Simulation summary

Calculations on MoOCl4 adsorbed on a full inhibitor layer of acetylacetone (enol) (bound by Hacac → C5H7O2* + ½ H2; 2.7 per nm²), less one molecule per cell, on bare W(110) surface (1.48 nm² surface unit cell) with r2SCAN+rVV10 (remark: not checked against measurements) yield an E_ads of the molecule (negative = bound) of -6.11 eV. With optB88-vdW//r2SCAN+rVV10, we obtain for (2,4-dimethylpentadienyl)(ethylcyclopentadienyl)ruthenium adsorbed on a full inhibitor layer of trimethoxy(propyl)silane (bound by Si(nPr)(OMe)3 + H* → SiC5H13O2* + CH4O; 2.8 per nm²), less one molecule per cell, on amorphous SiO2 film surface with an areal OH density of 4.1/nm² (1.45 nm² surface unit cell) (remark: not checked against measurements; one patch of a glass that a learned potential made; the slab has a lower form) an E_ads of the molecule (negative = bound) of -1.24 eV. Calculations on bis(ethylcyclopentadienyl)ruthenium adsorbed on a full inhibitor layer of butylphosphonic acid (bound by BuPO3H2 → PC4H10O3* + ½ H2; 5.6 per nm²) on clean (100) surface of TiN (1.78 nm² surface unit cell) with r2SCAN+rVV10 (remark: not checked against measurements; its electronic state is in doubt) yield an E_ads of the molecule (negative = bound) of -0.46 eV. Calculations on MoCl5 adsorbed on amorphous Si3N4 with 4.3 F and 4.3 NH per nm² (1.16 nm² cell) with HSE06-D3(BJ)//r2SCAN+rVV10 (remark: not checked against measurements; one patch of a glass that a learned potential made; the slab has a lower form) yield an E_ads of the molecule (negative = bound) of -1.16 eV. With HSE06-D3(BJ)//r2SCAN+rVV10, we obtain for H2 adsorbed on non-crystalline HfO2 with 6.7 OH groups per square nanometre and Ru(EtCp) grafted onto O by reaction of 1,1′-diethylruthenocene with a surface O-H group (EtCpH eliminated) (1.19 nm² surface unit cell) (remark: not checked against measurements; one patch of a glass that a learned potential made; the adsorbed molecule has a nearly broken bond; the reference surface relaxed to a lower form) an E_ads of the molecule (negative = bound) of -0.24 eV. Calculations on RuO4 adsorbed on a full inhibitor layer of 1-hexyne (bound by BuCCH → C6H9* + ½ H2; 6.1 per nm²), less one molecule per cell, on bare Cu(111) (1.48 nm² cell) with rev-vdW-DF2//r2SCAN+rVV10 (remark: not checked against measurements; the inhibitors move aside, over an unknown barrier) yield an E_ads of the molecule (negative = bound) of -2.69 eV. With optB88-vdW//r2SCAN+rVV10, we obtain for MoOCl4 adsorbed on Cu2O(100) with 5.6 bridging OH per nm² (a model of copper's native oxide) (1.43 nm² cell) (remark: not checked against measurements; an electron probably moves on adsorption) an E_ads of the molecule (negative = bound) of -2.34 eV. With rev-vdW-DF2//r2SCAN+rVV10, we obtain for (cyclopentadienyl)tris(dimethylamido)hafnium adsorbed on a full inhibitor layer of methanethiol (bound by MeSH → CH3S* + ½ H2; 6.3 per nm²) on bare Ru(0001) surface (1.57 nm² surface unit cell) (remark: not checked against measurements) an E_ads of the molecule (negative = bound) of -0.55 eV. With HSE06-D3(BJ)//r2SCAN+rVV10, we obtain for HfCl4 adsorbed on a full inhibitor layer of 3-hexyne (bound by hexyne + H* → C6H11*; 2.7 per nm²) on amorphous MoO3 with 4.1 × 10¹⁴ OH/cm² (model of Mo native oxide) (1.46 nm² surface unit cell) (remark: not checked against measurements; one patch of a glass that a learned potential made) an E_ads of the molecule (negative = bound) of -0.95 eV. With RPBE//r2SCAN+rVV10, we obtain for benzenethiol adsorbed on bare Mo(110) (1.12 nm² cell) (remark: not checked against measurements) an E_ads of the molecule (negative = bound) of -1.41 eV. With HSE06-D3(BJ)//r2SCAN+rVV10, we obtain for Mo(CO)6 adsorbed on a full inhibitor layer of aniline (bound by aniline + OH* → C6H6N* + H2O; 4.5 per nm²) on amorphous Al2O3 film surface with an areal OH density of 7.2/nm² (1.11 nm² surface unit cell) (remark: not checked against measurements; one patch of a glass that a learned potential made; the slab has a lower form) an E_ads of the molecule (negative = bound) of -0.40 eV. Calculations on Hf(NO3)4 adsorbed on hydroxylated monoclinic ZrO2(-111), with 4.5 bridging OH per nm² (1.33 nm² cell) with rev-vdW-DF2//r2SCAN+rVV10 (remark: not checked against measurements; includes a rearrangement of the surface; the adsorbed molecule has a nearly broken bond) yield an E_ads of the molecule (negative = bound) of -3.12 eV. With r2SCAN+rVV10, we obtain for aniline adsorbed on hydroxylated wurtzite ZnO(0001), with 5.6 bridging OH per nm² (1.08 nm² cell) (remark: not checked against measurements; includes a rearrangement of the surface; the polar slab has an unscreened field) an E_ads of the molecule (negative = bound) of -1.69 eV. Calculations on bis(acetylacetonato)dioxomolybdenum adsorbed on amorphous TiO2 film surface with an areal OH density of 4.1/nm² (1.46 nm² surface unit cell) with HSE06-D3(BJ)//r2SCAN+rVV10 (remark: not checked against measurements; a lower, reacted state exists; one patch of a glass that a learned potential made) yield an E_ads of the molecule (negative = bound) of -1.94 eV. With optB88-vdW//r2SCAN+rVV10, we obtain for aniline adsorbed on adsorbate-free (010) face of NiSi (Miller indices referred to the Pnma cell with b shortest) (1.13 nm² surface unit cell) (remark: not checked against measurements; the slab has a lower form) an E_ads of the molecule (negative = bound) of -1.82 eV. Calculations on MoO2Cl2 adsorbed on a full inhibitor layer of aniline (bound by aniline → C6H6N* + H*; 4.5 per nm²) on clean (001) surface of C54-type TiSi2 (1.57 nm² surface unit cell) with rev-vdW-DF2//r2SCAN+rVV10 (remark: not checked against measurements; it binds more strongly between the inhibitors; the slab has a lower form) yield an E_ads of the molecule (negative = bound) of -0.33 eV. With r2SCAN+rVV10, we obtain for trichloro(cyclopentadienyl)hafnium adsorbed on a-WO3 with 4.1 OH/nm² (W native oxide model) (1.46 nm² surface unit cell) (remark: not checked against measurements; one patch of a glass that a learned potential made) an E_ads of the molecule (negative = bound) of -1.22 eV. Calculations on tricarbonyl(trimethylenemethane)ruthenium adsorbed on a full inhibitor layer of acetylacetone (enol) (bound by Hacac → C5H7O2* + ½ H2; 2.7 per nm²) on bare Co(0001) surface (1.47 nm² surface unit cell) with r2SCAN+rVV10 (remark: not checked against measurements) yield an E_ads of the molecule (negative = bound) of -0.54 eV. Calculations on (dimethylamino)trimethylsilane adsorbed on dimerized Si(100)-(2×1) surface saturated with one Cl atom per dimer atom (1.18 nm² surface unit cell) with rev-vdW-DF2//r2SCAN+rVV10 (remark: not checked against measurements) yield an E_ads of the molecule (negative = bound) of -0.44 eV.